Si (Fd-3m), coherent twin boundary on (111), under 2% compressive biaxial strain in the plane, repeated every 35 Å
functional: r²SCAN
remark: not checked against measurements; a shift away from the gap comes only from the repetition
computed BGN: -0.038 eV
valence band maximum relative to that of the perfect crystal: 0.027 eV
conduction-band-edge shift with respect to the defect-free crystal, ΔE<sub>CBM</sub>: 0.065 eV

SiC (P63mc), single Shockley stacking fault (3,1) on (0001), 4H polytype, Zhdanov numbers counted towards the Si face, under 2% compressive biaxial strain in the plane, repeated every 51 Å
functional: r²SCAN
remark: not checked against measurements; a shift away from the gap comes only from the repetition
computed BGN: 0.142 eV
valence band maximum relative to that of the perfect crystal: -0.003 eV
conduction-band-edge shift with respect to the defect-free crystal, ΔE<sub>CBM</sub>: -0.144 eV

GaAs (F-43m), (111) coherent twin boundary, rotational twin, 3% compressive strain normal to the plane, including the work against the corresponding constant stress, periodic images 35 Å apart
functional: HSE06 on r2SCAN geometries
remark: not checked against measurements; a shift away from the gap comes only from the repetition
computed BGN: 0.050 eV
valence band maximum relative to that of the perfect crystal: -0.005 eV
conduction-band-edge shift with respect to the defect-free crystal, ΔE<sub>CBM</sub>: -0.055 eV

CdS (P6<sub>3</sub>mc), inversion boundary (IDB* model) with (10-10) boundary plane, slid off the ideal structure parallel to the fault plane, biaxially compressed by 2% in that plane, fault repeat distance 30 Å
functional: TASK on r2SCAN geometries
remark: not checked against measurements; a shift away from the gap comes only from the repetition
computed BGN: -0.005 eV
valence band maximum relative to that of the perfect crystal: 0.010 eV
conduction-band-edge shift with respect to the defect-free crystal, ΔE<sub>CBM</sub>: 0.014 eV

AlAs (F-43m), (111) intrinsic stacking fault, 2% in-plane biaxial compression, periodic images 46 Å apart
functional: r²SCAN
remark: not checked against measurements; a shift away from the gap comes only from the repetition
computed BGN: -0.019 eV
valence band maximum relative to that of the perfect crystal: 0.021 eV
conduction-band-edge shift with respect to the defect-free crystal, ΔE<sub>CBM</sub>: 0.040 eV

ZnS (P6<sub>3</sub>mc), I3 (T2) fault on the (0001) plane, spacing between periodic images d = 50 Å
functional: r²SCAN
remark: not checked against measurements; a shift away from the gap comes only from the repetition
computed BGN: 0.011 eV
valence band maximum relative to that of the perfect crystal: -0.001 eV
conduction-band-edge shift with respect to the defect-free crystal, ΔE<sub>CBM</sub>: -0.013 eV

InP (F-43m), (111) coherent twin boundary, rotational twin, 2% biaxial compressive strain in-plane, periodic images 34 Å apart
functional: HSE06 on r2SCAN geometries
remark: not checked against measurements; a shift away from the gap comes only from the repetition
computed BGN: -0.003 eV
valence band maximum relative to that of the perfect crystal: 0.005 eV
conduction-band-edge shift with respect to the defect-free crystal, ΔE<sub>CBM</sub>: 0.008 eV

AlN (P6<sub>3</sub>mc), intrinsic I<sub>2</sub> fault on the (0001) plane, 2% in-plane biaxial compression, periodic images 50 Å apart
functional: TASK on r2SCAN geometries
remark: not checked against measurements
computed BGN: 1.019 eV
valence band maximum relative to that of the perfect crystal: 0.160 eV
conduction-band-edge shift with respect to the defect-free crystal, ΔE<sub>CBM</sub>: -0.859 eV